Simulation summary

Formula	Space group	System	Functional	e²qQ/h for ¹¹B [MHz]	EFG asymmetry parameter η	Atomic spin population (Voronoi partitioning) [electrons]	Spin-up minus spin-down s occupation in the atom's PAW sphere [electrons]	p-projected spin magnetization within the atom's PAW sphere [electrons]
h-BN	P6₃/mmc, no. 194	vacant N site, at the measured lattice, charge 0, spin 1/2, about Cs symmetry, nucleus: B with 2 N at 1.46 to 1.48 Å, 2.42 Å from the atom with the most spin, mean of 2 alike	hybrid DFT (HSE06)	2.74	0.74	0.181	0.012	0.066